Calculated properties

Formula; Space group; Functional; Remark; Electron effective mass [m_e]
Ba3La4O9; R32; r2SCAN+D3(BJ); -; 0.64
BiSO; I4/mmm, #139; optB88-vdW; -; 0.31
Rb2Na2SeTe; P4mm, #99; r2SCAN+D3(BJ); -; 0.26
Mg2CdZnTe2Se2; Pmm2, #25; DFT-LDA; -; 0.13
LaAlTa2O8; Cmmm, #65; DFT (PBEsol); doubtful; 5.87
MgZnCdSeTe2; C2, #5; DFT (PBEsol); -; 0.10
InGa4As4P; Imm2, #44; DFT (PBEsol); -; 0.03
YScIn2N4; P2/m, #10; DFT (PBEsol); -; 0.26